DFT results

## amorphous HfO₂ with 6.7 OH groups/nm², surface O atom (bonded to 2 Hf, and to Si of the adsorbate; 1.3 Å below the adsorbate-free surface's top heavy atom) beside intact adsorbed SiMeCl3, adsorbate coverage of 0.84 per nm²
r2SCAN ΔSCF on r2SCAN+rVV10 geometries results
remark: its lab check passed, but had no case like this; one small patch, and a learned potential made the glass; at best metastable, as a reacted form is lower; a bond of the surface opens
EB(O 1s) (adsorbate-free surface E_vac = 0, calibrated to one experimental line): 535.87 eV
O 1s BE shift from the substrate signal: 1.52 eV
initial-state term of ΔEB(O 1s) relative to the substrate line: 0.97 eV
final-state component of the O 1s CLS (referenced to the substrate line): 0.55 eV

## amorphous Al₂O₃ with 7.2 OH groups/nm², surface O atom (bonded to 2 Al; 4.9 Å below the adsorbate-free surface's top heavy atom) beside reacted Zr(NEtMe)4 (turned into C12H33N4Zr (with H from the slab, on O)), adsorbate coverage of 0.45 per nm²
HSE06 ΔSCF on r2SCAN+rVV10 geometries results
remark: its lab check passed, but had no case like this; one small patch, and a learned potential made the glass; the surface is metastable, as it has a lower form; other products may be lower
EB(O 1s) (adsorbate-free surface E_vac = 0, calibrated to one experimental line): 534.52 eV
O 1s BE shift from the substrate signal: -1.47 eV

## α-cristobalite SiO2(101) with 4.9 single silanols per nm², O atom (in C4H10GaO3; bonded to 2 O) of the adsorbed product of the step O-GaEt2* + O3 → O-GaEt(CH2CH2-OOOH)* (earlier: GaEt3 binds at O-H and loses Et as C2H6), coverage 0.61 per nm²
PBEsol ΔSCF on r2SCAN+rVV10 geometries results
remark: its lab check passed, but had no case like this; the product may have lower forms; less sure, as electrons probably drifted into a level that the hole pulls down
EB(O 1s) (adsorbate-free surface E_vac = 0, calibrated to one experimental line): 540.45 eV
O 1s BE shift from the substrate signal: 2.51 eV

## bare monoclinic ZrO2(001), O atom (in C5H7O2; bonded to C, and to 2 Zr of the surface) of reacted acetylacetone (enol) (split into C5H7O2 (on Zr) and H (on O)), coverage 0.93 per nm²
r2SCAN ΔSCF on r2SCAN+rVV10 geometries results
remark: its lab check passed, but had no case like this; the surface is metastable, as it has a lower form; other products may be lower
EB(O 1s) (adsorbate-free surface E_vac = 0, calibrated to one experimental line): 537.94 eV
O 1s BE shift from the substrate signal: 2.26 eV
initial-state term of ΔEB(O 1s) relative to the substrate line: 1.50 eV
final-state component of the O 1s CLS (referenced to the substrate line): 0.76 eV